## potassium magnesium cobalt fluoride K2MgCoF6 in Fm-3m, No. 225
r²SCAN+U results
maximum local magnetic moment: 2.65 μB
μ0M: 0.00 T
energy change from FM to the most stable non-FM ordering: -1 meV per magnetic atom

## copper cobalt oxide CuCoO3 in R32, No. 155
r²SCAN+U results
maximum local magnetic moment: 0.96 μB
μ0M: 0.52 T
energy change from FM to the most stable non-FM ordering: 15 meV per magnetic atom

## BeMnN2 in I-42d
DFT-r2SCAN results
maximum local magnetic moment: 2.51 μB
μ0M: 0.95 T
magnitude of the spin polarization at the Fermi level: 85 %
energy change from FM to the most stable non-FM ordering: 25 meV per magnetic atom

## KMnCr2S5 in C2/m
DFT-r2SCAN results
maximum local magnetic moment: 3.54 μB
μ0M: 0.00 T
magnitude of the spin polarization at the Fermi level: 0.0 %
energy change from FM to the most stable non-FM ordering: -21 meV per magnetic atom